Computed values

When Al on Hf's site next to Zr on Hf's site in monoclinic HfO2 (P21/c) (charge 0, spin 1/2, about C1 symmetry, nucleus: O with 3 Hf at 2.04 to 2.17 Å, 2.74 Å from the atom with the most spin) is calculated with PBEsol on HSE06 geometries (remark: a lower, rearranged state exists), the ¹⁷O A_iso is -6.42 MHz, the axial component of the ¹⁷O hyperfine tensor, (A∥ − A_iso)/2 is -10.7 MHz, the oxygen-17 quadrupole coupling constant (QCC) is 1.01 MHz and the spin-up minus spin-down electron count in the atom's Voronoi cell is 0.067 electrons. When O-vacancy defect near the interface of an amorphous La2O3 film on amorphous SiO2 (z = 6.1 Å into amorphous La2O3, with z = 0 at interface 1) is calculated with DFT-HSE06 (remark: one site in one model; the glass itself may hold the carrier; includes a wider rearrangement of the stack; this method missed its lab check), the +1/0 CTL referenced to the VBM of amorphous La2O3 is 3.94 eV, the +1/-1 CTL referenced to the VBM of amorphous La2O3 is 3.94 eV and the 0/-1 CTL referenced to the VBM of amorphous La2O3 is 3.94 eV. We ran DFT-HSE06 on an added F atom (bonded to 1 Ga at 1.92 Å and 1 In at 2.09 Å with an angle of 131°; 2.5 Å into the amorphous InGa3Zn2O8 from the interface) at an O vacancy with added 2 F (charge 0; 2.4 Å into the amorphous InGa3Zn2O8 from the interface) in a stack of a-HfO2/a-InGa3Zn2O8 stack (remark: one small model of the interface) and found that its fluorine partial atomic charge (IAO scheme, ground state) is -0.51 e. We ran one-shot HSE06 on r2SCAN+rVV10 orbitals and geometries on a free-standing (110) film of 12 cation layers cut from anatase (I41/amd) TiO2 (with 1 HF taken up on each face per 25 Å² cell) (remark: not checked against measurements; sensitive to the arrangement of H; one-shot gaps come out too wide in this compound; the k-mesh can miss a band edge) and found that its electron affinity averaged over both surfaces is 5.54 eV and its calculated E_gap (counting any surface states) is 4.28 eV. When the lithium-sodium pair (Li(Zn)–Na(Zn)) in B4 zinc monoxide (charge -1, spin 1/2, about C1 symmetry, nucleus: Na with 4 O at 2.15 to 2.28 Å, part of the defect, 2.28 Å from the atom with the most spin) is calculated with r2SCAN on HSE06 geometries (remark: the isotropic part lacks core polarization), the a_iso(²³Na) is -8.54 MHz and the ²³Na axial hyperfine parameter b (with A∥ = a + 2b) is 4.08 MHz. We ran DFT-r2SCAN on a Ga atom (bonded to 5 O; 3.54 Å from the defect) at an O vacancy (charge 0; the missing O was bonded to 3 Ga; nearest metals Ga at 1.6 Å, Ga at 1.7 Å, Ga at 2.3 Å, Ga at 2.9 Å and Ga at 3.1 Å) in amorphous InGaO_x (In/Ga = 1/2) (remark: such values missed their lab check; a learned potential made the glass) and found that its C_Q(⁷¹Ga) is 13.7 MHz and its electric-field-gradient (EFG) asymmetry η is 0.12. We ran DD-RSH-CAM on gadolinium substituting for barium in tetragonal barium titanium oxide (remark: the perfect host is probably unstable at 0 K; this method missed its lab check on levels) and found that its luminescence band width at 300 K for capture of a hole by the defect with charge 0 is 0.74 eV. We ran ωB97M-V//ωB97X-D3(BJ) on the gas-phase dissociation SbH(tBu)2⁻ → Sb(tBu)2 + H⁻ (remark: not checked against measurements; the ion is at best metastable) and found that its E_diss at 0 K is 1.65 eV.